MnSe₂Zn (R3m, #160) by r²SCAN → 3d-projected electron count per Zn site in the occupied bands 10, occupied Zn 3d band center relative to the valence band maximum -6.66 eV, 3d-projected electron count per Mn site in the occupied bands 5.3, occupied Mn 3d band center relative to the valence band maximum -2.65 eV, 4p-projected electron count per Se site in the occupied bands 5.1, occupied Se 4p band center relative to the valence band maximum -2.70 eV
Ni(IO₃)₂·4H₂O (P2₁/c, #14) by HSE06 → theoretical band-gap energy 4.93 eV
AlGaIrRh (F4̄3m, #216) by r²SCAN → 4d-projected electron count per Rh site in the occupied bands 8.4, rhodium 4d band centre (filled states only, Fermi level at zero) -3.59 eV, 5d-projected electron count per Ir site in the occupied bands 8.2, iridium 5d band centre (filled states only, Fermi level at zero) -3.81 eV, 4s-projected electron count per Ga site in the occupied bands 0.9, gallium 4s band centre (filled states only, Fermi level at zero) -8.89 eV
BaPtAgIn (R3m) by r²SCAN → density of states at the Fermi energy including spin-orbit interaction 0.51 per eV per atom
GeY₂Zn₃ (Pmm2, #25) by r²SCAN → formation energy from the elements -0.58 eV atom⁻¹
Tl3IBrF (P21/m) by r2SCAN+rVV10 → minimum Tl–F interatomic distance 2.48 Å, minimum Tl–Br interatomic distance 3.10 Å, minimum Tl–I interatomic distance 3.47 Å
KCr(C₂O₄)₂·2H₂O (C2/m, #12) by r2SCAN+U → mh* along b 4.2 m₀, mh* along [101̄] 7.0 m₀, m*h (24° off [101]) 27 m₀
AsPSb₂ (Cm, #8) by r2SCAN+rVV10 → minimum Sb–P interatomic distance 2.55 Å, minimum Sb–As interatomic distance 2.66 Å
Bi₆O₈S (R3̄, #148) by r²SCAN → basal-plane hole effective mass 2.0 m₀, c-axis hole effective mass 2.3 m₀
ZrAu8 (I4/mmm) by r²SCAN → interband imaginary permittivity ε″ at 3 eV 20, interband imaginary permittivity ε″ at 5 eV 7.3
AuCa₄In₃ (P4/mmm, #123) by r²SCAN → unscreened free-electron (Drude) plasma energy 5.65 eV, lowest of the three principal unscreened plasma energies 5.09 eV, lowest bulk plasmon energy 10.80 eV, plasmonic FOM (−Re ε/Im ε) at 633 nm 0.98, opaque-surface solar absorptance α_sol 30 %, visible light transmission (VLT) through a 10 nm film 42 %
CuGe₂O₆Zn (C2/c, #15) by r²SCAN → total magnetic moment per atom 0.00 μ_B/atom
MgNi6As3P (P-6m2) by r²SCAN → interband imaginary permittivity ε″ at 3 eV 12, interband imaginary permittivity ε″ at 5 eV 8.2
Ba2Ag6As5 (I4/mmm) by r²SCAN → shortest As–As bond length 2.51 Å, minimum Ag–As interatomic distance 2.72 Å, minimum Ba–As interatomic distance 3.44 Å
SrPd2GeSi (P4/nmm) by r²SCAN → 4d-projected electron count per Pd site in the occupied bands 9.3, palladium 4d band centre (filled states only, Fermi level at zero) -3.71 eV, 4s-projected electron count per Ge site in the occupied bands 1.6, germanium 4s band centre (filled states only, Fermi level at zero) -8.43 eV, 4p-projected electron count per Ge site in the occupied bands 2.9, germanium 4p band centre (filled states only, Fermi level at zero) -3.00 eV
Cs₃S₈TlW₂ (P3̄m1, #164) by r2SCAN+rVV10 → energy spacing of the two uppermost valence bands 0.08 eV